crystal & space group & functional & remark & B$_{0}$ [GPa] \\
\hline
Na$_{2}$MnBr$_{2}$Cl$_{2}$ & No. 25 & r²SCAN & - & 19 \\
Mn$_{3}$Co$_{3}$Si$_{2}$ & No. 160 & PBEsol & - & 240 \\
ordered CaMg$_{1.5}$Zn$_{0.5}$ & No. 194 & MACE-MPA-0 (machine-learned potential) & - & 32 \\
Ta2Pt & I4/mcm & PET-OMat-S (machine-learned potential) & - & 229 \\
Mg$_{2}$OsRuO$_{8}$ & No. 3 & MACE-MPA-0 (machine-learned potential) & - & 113 \\
Ta$_{3}$W & No. 123 & HSE06 & - & 228 \\
LaBiO$_{2}$Se & No. 11 & SevenNet-0 (machine-learned potential) & - & 65 \\
Sc2MnCo2Al & C2/m & PET-OMat-S (machine-learned potential) & - & 104 \\
Zr$_{4}$NbC$_{5}$ & No. 139 & HSE06 & - & 255 \\
Ge$_{3}$Si$_{11}$ & No. 8 & GFN1-xTB (tight binding) & - & 82 \\
AcSbOSe$_{2}$ & No. 129 & SevenNet-l3i5+D3(BJ) (machine-learned potential) & - & 67 \\
Ge2SnTe4 & C2/m & SevenNet-0 (machine-learned potential) & - & 29 \\
Ag$_{4}$Zn$_{2}$Ga$_{5}$ & No. 12 & PET-OMAD-S (machine-learned potential) & - & 82 \\
W4Ir3RhNi16 & P-43m & MACE-MPA-0 (machine-learned potential) & - & 314 \\
Co$_{4}$Pd$_{3}$ & No. 71 & PET-OMat-S (machine-learned potential) & - & 168 \\
HgTeSe$_{2}$ & No. 12 & LDA & doubtful: it relaxed to a cell whose proportions differ from the given one's by over 8% & 44 \\